Computed values

O_i in amorphous InGaZnO4 (at a site where it rests at charge 0 as a peroxide ion, with O bonded to Zn at 1.94 Å, In at 2.19 Å, and O bonded to In at 2.16 Å, In at 2.20 Å, In at 2.30 Å) was studied in DFT (r2SCAN) (remark: a learned potential made the glass; not checked against measurements, and a related check on crystals missed; one site in one model), where its (2−/0) defect level above the top of the valence band equals 0.84 eV. A Zn_i center in tetragonal perovskite barium metatitanate was studied in r2SCAN with HSE06 band edges + a hydrogenic model with r2SCAN's band mass (remark: the perfect host is probably unstable at 0 K; a lower state may be missing; the host's gap is unsure), where its (+/2+) defect level above the top of the valence band equals 3.30 eV, its (+/2+) defect level below the bottom of the conduction band equals 0.00 eV, its (0/+) defect level above the top of the valence band equals 3.31 eV and its (0/+) defect level below the bottom of the conduction band equals 0.00 eV. A P_O center in monoclinic hafnium(IV) oxide (on the O site with 4 Hf neighbours at a mean 2.20 Å, net spin 0 μB at charge +3 and 1 μB at charge +2, in a metastable form at charge +2) was studied in DFT (r2SCAN) (remark: it has rearranged away from the named sites; one charge is never the lowest (negative U); this method missed its lab check), where its (2+/3+) defect level above the top of the valence band equals 3.66 eV and its (2+/3+) defect level below the bottom of the conduction band equals 0.92 eV. Within r2SCAN with HSE06 band edges, a Pt_Zr center in zirconium(IV) oxide (ZrO2) [No. 137] (remark: spin-orbit coupling matters here, and is left out; less sure for a partly filled d or f shell; the host's gap may be too narrow) is found to have a (4−/2−) defect level above the top of the valence band of 4.13 eV and a (4−/2−) defect level below the bottom of the conduction band of 1.57 eV.